With LAK on r2SCAN geometries, we obtain for an O atom (bonded to 1 In and 2 Ga; 2.76 Å from the defect) at an O vacancy holding one H (charge -1; as H on metal; the missing O was bonded to 1 In, 1 Ga and 1 Zn; nearest metals Ga at 1.7 Å, Zn at 1.9 Å, Zn at 2.9 Å, In at 3.2 Å and In at 3.6 Å) in amorphous InGaZnO4 of low density (5.24 g/cm³) (remark: such values missed their lab check; a learned potential made the glass; it may ionize in a larger cell; metals trap two of the electrons, and in HSE06 such forms are almost never as stable as charge +1) a quadrupole coupling C_Q of ¹⁷O of 4.93 MHz.